DFT results

According to BEEF-vdW, anti-CdCl2-type Y<sub>2</sub>C (+0.75% (10-10) biaxial strain) has a theoretical E<sub>gap</sub> of 0.00 eV. Experiment gives unstrained Y2C (R-3m) a band gap of 0 eV (metallic, no gap). According to r²SCAN, InGa<sub>3</sub>Al<sub>3</sub>Sb<sub>7</sub> (space group R3m, No. 160) has a V/N of 30.0 Å³/atom. According to HSE, CdAlF<sub>5</sub> (space group Immm, No. 71) (at the lattice parameters of CuAlF<sub>5</sub>) has a theoretical direct gap E<sub>g</sub>,dir of 8.033 eV and a median optical transition energy of 19.25 eV. According to HSE12s+SOC, Al<sub>5</sub>PAs<sub>3</sub>Sb (space group Imm2, No. 44) has a theoretical direct gap E<sub>g</sub>,dir of 1.567 eV and a directionally averaged hole effective mass (harmonic mean) of 0.285 mₑ. At the MACE-MPA-0 (machine-learned potential) level, Cu<sub>3</sub>TaS<sub>3</sub>Te (space group R3m, No. 160) (uniaxially strained by -1% along [1-100]) shows a strain energy per atom of 0.368 meV/atom and a σ<sub>uniaxial</sub> (tensile > 0) of -0.514 GPa. According to r²SCAN, L12 Cu3Al (space group Pm-3m) has a N(E) within ~0.4 eV of E<sub>F</sub> of 0.286 states/eV per atom. According to DFT-LDA, C<sub>3</sub>H<sub>6</sub>S (space group P2<sub>1</sub>/c, No. 14) (external pressure of 3 GPa) has a theoretical E<sub>gap</sub> of 1.56 eV. At the TASK level, C<sub>20</sub>H<sub>14</sub>S<sub>2</sub> (space group P2<sub>1</sub>/c, No. 14) (external pressure of 4 GPa) shows a directionally averaged hole effective mass (harmonic mean) of 1.727 mₑ. At the TASK level, W<sub>5</sub>SiN<sub>6</sub> (space group P3m1, No. 156) shows a N(E) within ~0.4 eV of E<sub>F</sub> of 0.460 states/eV per atom. According to GGA-PBEsol, Ga3NSb2 (space group P3m1) has a formation energy of 0.16 eV per atom. According to HSE, Sc2PbSb (space group Cmcm) has a Debye temperature from elastic constants of 248.4 K. At the r²SCAN level, TaNbMo2 (space group Pmmm) (-2% biaxial strain in the (010) plane) shows a cell length a of 3.152 Å, a unit-cell parameter b of 4.567 Å, a lattice parameter c of 4.546 Å, a density of 11.82 g/cm^3, an average nearest-neighbor distance of 2.766 Å and a minimum distance from Nb to its nearest neighbors of 2.766 Å.